Simulation summary

Formula; Symmetry; Case; Functional; Remark; Result; experiment
Al3As2Sb(11-20) surface; P3m1, No. 156; film 4.2 angstroms in thickness; HSE06@PBE; -; calculated bandgap 2.43 eV; -
Mg3H2Cl4; -; (100) film, about 7 Å thick (on the ordered crystal's own axes); HSE06@PBE; -; VBM depth below vacuum 8.28 eV; -
Ca3PbI8; P-3m1; -; r²SCAN+rVV10; -; ΔE_mix vs. P-3m1 PbI2 and P-3m1 CaI2 0.532 meV per atom; -
N2TaTi; P4/mmm, No. 123; -; LDA; -; "lattice constant a 3.024 Å; c 4.259 Å; mass density 10.95 g/cc; average distance from each atom to its closest neighbor 2.130 Å; mean interatomic distance between nitrogen and its 6 nearest neighbouring atoms 2.135 Å"; -
ScGaAl2P4; P4/mmm; (110) surface, 7.7 Å film; r²SCAN+rVV10; doubtful; average DOS within approximately ±0.2 eV of the Fermi level 0.230 states/eV per atom; -
indium monosulfide; C2/m, No. 12; two-dimensional crystal, layer count 5; PBE+D3(BJ); -; "average distance from each atom to its closest neighbor 2.559 Å; height difference Δz between the highest and lowest atoms 19.37 Å; average layer-to-layer distance 4.102 Å"; -
cubic boron nitride(1 1 0) surface; -; film 6.4 angstroms in thickness; LDA; doubtful: it includes the strain energy of another functional's geometry; surface formation energy 3.46 J m⁻²; -
ordered Zr0.4Ti0.6N; R-3m, No. 166; -; vdW-DF2; -; average DOS within approximately ±0.4 eV of the Fermi level 0.396 states/eV per atom; -
ordered Hf0.5Ti0.5NiSn(1 1 0) surface; Pmn21, No. 31; film 3.8 angstroms in thickness; PET-OMat-S (machine-learned potential); -; surface formation energy 1.73 J m⁻²; -
HfTiTe4; P-3m1; neutral Te vacancy (next to 3 Hf), 24-atom cell, from the pure elements; PBE+D3(BJ); -; E_form 3.27 eV; -
Ba2NbO6Ti; P4/mmm, No. 123; neutral Ba vacancy, 30-atom supercell, referenced to the pure elements; MACE-MPA-0 (machine-learned potential); -; E_form 2.90 eV; -
brookite TiO2; Pbca; (010) surface, 4.6 Å film; Buckingham (force field); -; surface formation energy 2.11 J m⁻²; TiO2 (brookite, Pbca): mean surface energy 1 J/m² (calorimetry)
C2LiMgNaO6; R3, No. 146; -; r²SCAN; doubtful: it includes the strain energy of another functional's geometry; ΔE_mix vs. R-3 Na2MgC2O6 and R-3 Li2MgC2O6 9.356 meV per atom; -
ordered LiAlSe0.5S1.5; Pm, No. 6; -; HSE06; -; calculated bandgap 2.60 eV; -
LiAgBi2I8; C2/m; -; LDA; -; hole effective mass (harmonic mean over directions) 1.109 m_e; -
CuPt-ordered In0.5Ga0.5Sb(11-20) surface; -; film 8.9 angstroms in thickness; PBEsol; -; electron affinity χ 3.98 eV; -
ordered Hf0.5Zr0.5C; R-3m, No. 166; neutral C vacancy, 28-atom supercell, referenced to the pure elements; PBE; doubtful: it includes the strain energy of another functional's geometry; E_form 1.33 eV; -
ordered Mg0.5Zn0.5O; Cm, No. 8; neutral Mg vacancy (site 1 of 2), 36-atom host supercell; r²SCAN; -; "average outward breathing displacement of the defect's nearest neighbours 0.280 Å; largest displacement magnitude among host-lattice atoms 0.538 Å"; -
ordered In0.5Al0.5N; R3m, No. 160; O atom occupying a N lattice site (next to 1 Al and 3 In), substituted fraction x = 1/14; LDA; doubtful: it includes the strain energy of another functional's geometry; substitution energy -2.11 eV; -
Ru2FeSi; Fm-3m; (110) surface, 4.2 Å film; PBE; -; "average distance from each atom to its closest neighbor 2.484 Å; distance between the top and bottom atomic planes of the slab 2.297 Å; minimum distance between any two atoms 2.469 Å"; -
Al3RuTi2; I-4m2, No. 119; -; revPBE; doubtful: it includes the strain energy of another functional's geometry; formation energy from the elements -0.46 eV/atom; -
cesium triiodide; Pnma, No. 62; Te atom occupying an I lattice site (4-fold site), 4.17% Te doping; PBE; -; "total spin moment m_s of the cell 1 Bohr magnetons; maximum local spin moment 0.179 Bohr magnetons"; -
Al2Ru; I4/mmm, No. 139; -; PBE; doubtful: it includes the strain energy of another functional's geometry; formation energy from the elements -0.66 eV/atom; -
B2MgS6Sr2; C2/m, No. 12; N atom occupying a S lattice site (3-fold site), substituted fraction x = 1/18; PBE0; doubtful; calculated maximum bandgap in the neighbourhood of the Fermi energy 2.625 eV; -